DFT results

[PBEsol+DMFT] Y2Ni8SiGe (Immm): largest screened d-shell local moment in the paramagnetic phase = 0.077 μ_B, largest instantaneous d-shell magnetic moment = 1.008 μ_B, m*/m_band = 1.325
[PBEsol] Sr4ZnCdSi4O2S12 (P-4) (remark: without LO-TO splitting): maximum zone-center phonon frequency (no LO-TO splitting) = 863 1/cm
[optB88-vdW] C8H12O4 (P-1): theoretical direct gap Eg,dir = 3.294 eV
[PBEsol] InGa5AsP5 (P3m1): directionally averaged hole effective mass (harmonic mean) = 0.219 m_e
[HSE06] R-Nb2O5 (C2/m), biaxially strained by +0.75% in the (100) plane: theoretical VBM–CBM gap = 3.9 eV; vs observed: Nb2O5 (phase not stated): band gap 3.4 eV (n-type)
[PBEsol] Fe4Co4SiGe3 (Cc): mass density = 8.693 g/cm³, average nearest-neighbour interatomic distance = 2.352 Å, length of lattice vector a = 7.645 Å, unit-cell parameter b = 9.821 Å, cell length c = 8.130 Å, conventional unit-cell parameter β = 118.0 degrees
[PBEsol] LaScPtPdZn4 (Amm2): cell volume per atom = 18 A^3/atom
[HSE06] Ba2ScFeO6 (P4/mmm), ferromagnetic alignment: largest single-site spin moment (m_max) = 3.126 μ_B
[PBEsol] La4In5Se13 (Pbam): cell volume per atom = 26 A^3/atom
[PET-OMAD-S (machine-learned potential)] Ga2AsBi (I-42d), at 4.5 GPa: cell volume per atom = 25 A^3/atom
[PET-OMat-S (machine-learned potential)] V2Pt3 (Cmcm) (remark: without LO-TO splitting): maximum zone-center phonon frequency (no LO-TO splitting) = 239 1/cm
[SG4] Co4CN (Fdd2): average DOS within approximately ±0.4 eV of the Fermi level = 0.929 states/eV per atom